Computed values

DFT-r2SCAN run on Ca₃Pt₇Ga₂ intermetallic in No. 166 (remark: metallic, and in good metals electrons carry most of the heat) finished: bulk over shear modulus = 2.31, longitudinal sound speed = 4.29 km/s, transverse sound speed = 2.25 km/s, mean sound speed = 2.51 km/s, Debye temperature = 284 K, minimum lattice thermal conductivity = 0.70 W/(m K)
DFT-r2SCAN run on Ti₅AlPb₂ intermetallic in No. 140 finished: field gradient Vzz (Al) = 0.70 ×10²¹ V/m², field gradient's asymmetry (Al) = 0.00, quadrupole coupling size (Al) = 2.48 MHz, highest NQR line (Al) = 0.745 MHz, field gradient Vzz (Pb) = 20.7 ×10²¹ V/m², field gradient's asymmetry (Pb) = 0.79
r2SCAN+U run on Sm2Co(SO4)2(TeO3)2 in P-1 finished: bulk modulus = 46 GPa
DFT-r2SCAN run on Sc₄GeCSb in No. 63 finished: interband ε2 (0.5 eV) = 19, interband ε2 (0.75 eV) = 19, interband ε2 (1 eV) = 21, interband ε2 (1.25 eV) = 14, interband ε2 (1.5 eV) = 13, interband ε2 (2 eV) = 15
r2SCAN+rVV10 run on cesium iodide CsI₄ in No. 14 finished: elastic constant (C11) = 19.3 GPa, elastic constant (C12) = 11.0 GPa, elastic constant (C13) = 6.1 GPa, elastic constant (C22) = 22.2 GPa, elastic constant (C23) = 6.3 GPa, elastic constant (C33) = 17.5 GPa
r2SCAN+U run on CoFeO(BO₃) warwickite finished: electron density of states mass = 5.9 m_e, effective density of conduction states at 300 K = 3.6e+20 per cm³, distance to the next conduction band of its spin = 0.00 eV, distance to the conduction bottom of the other spin = 2.03 eV, hole mass = 5.3 m_e, hole density of states mass = 6.1 m_e
DFT-r2SCAN run on TaNi₄Zn₅ intermetallic in No. 123 finished: unscreened plasma energy of free electrons = 4.51 eV, least unscreened plasma energy over polarisations = 3.97 eV, lowest plasmon = 15.76 eV, plasmonic quality −ε1/ε2 at 633 nm = 0.49, sunlight absorbed by an opaque piece = 37 %, daylight through a 10 nm film = 34 %
r2SCAN+rVV10 run on Cs2Cu2NpSe4 in C2/m finished: volume = 27.4 Å³ per atom
DFT-r2SCAN run on Ca₅LaGa₆ intermetallic in No. 65 finished: nearest neighbours (Ca–Ga) = 3.13 Å, nearest neighbours (La–Ga) = 3.20 Å
r2SCAN+rVV10 shifted to the HSE06 gap run on C₃₂H₂₈Cl₄CuN₆O₂ in No. 2 finished: refractive index at long wavelengths = 1.73, electronic permittivity = 2.99, refractive index at 589 nm = 1.76, birefringence at long wavelengths = 0.241, birefringence at 589 nm = 0.260, Abbe number = 31
r2SCAN+U+rVV10 run on lead manganese chloride Pb₃MnCl₈ in No. 21 finished: sizes of spin moments (with spin-orbit coupling, Mn) = 4.50 μB, net spin moment (with spin-orbit coupling) = 5.00 μB per formula unit
DFT-r2SCAN run on CaZrRh2 in P4/mmm finished: nearest neighbours (Zr–Rh) = 2.77 Å, nearest neighbours (Ca–Rh) = 3.06 Å
DFT-r2SCAN run on TiNiCu intermetallic in No. 62 finished: interband ε2 (3 eV) = 25, interband ε2 (5 eV) = 9.4
DFT-r2SCAN run on Sc₃Mg₂Ni₃ intermetallic in No. 193 finished: resistivity times mean free path along worst axis = 18.3 ×10⁻¹⁶ Ω m²
DFT-HSE06 run on OsOF₄ in No. 19 finished: calculated band gap = 2.51 eV
DFT-r2SCAN run on V₅W₄Zn intermetallic in No. 123 finished: width of hyperbolic range = 0.00 eV, mean interband ε2 from 800 to 2500 nm = 56
DFT-r2SCAN run on V₄Cr₃Fe intermetallic in No. 123 finished: mean interband ε2 from 800 to 2500 nm = 34
r2SCAN+U run on cesium potassium cobalt fluoride Cs₃K₃CoF₈ in No. 12 finished: energy above hull = 57 meV/atom, density = 3.62 g/cm³
DFT-r2SCAN run on LaRh₆GeAs₃ in No. 187 finished: colour CIELAB (L*) = 78, colour CIELAB (a*) = -3, colour CIELAB (b*) = 1, colour CIELAB (C*) = 3
DFT-r2SCAN run on TlAgF4 in Cmmm finished: hole mass (along c) = 2.8 m_e, hole mass (along a) = 12 m_e, hole mass (along b) = 15 m_e
r2SCAN+rVV10 run on sodium strontium thulium chloride NaSrTmCl₆ in No. 163 (remark: 4f levels left out) finished: energy above hull = 29 meV/atom, density = 3.25 g/cm³
DFT-r2SCAN run on Y₂Ir₃PtAl₄ intermetallic in No. 115 finished: reflectance (450 nm) = 56 %, reflectance (550 nm) = 50 %, reflectance (633 nm) = 52 %, reflectance (650 nm) = 52 %
DFT-r2SCAN run on PtAsS in No. 29 finished: plasma frequency = 2.98 eV, rms Fermi velocity = 3.78 ×10⁵ m/s, resistivity times mean free path = 23.2 ×10⁻¹⁶ Ω m², lowest plasma frequency = 2.37 eV, highest plasma frequency = 3.69 eV, resistivity times mean free path along best axis = 17.5 ×10⁻¹⁶ Ω m²
DFT-r2SCAN run on Ca2Rh5AlP2 in P4/mbm finished: mean Bader charge (Ca) = 1.34 e, mean Bader charge (Rh) = -0.69 e, mean Bader charge (Al) = 1.29 e, mean Bader charge (P) = -0.26 e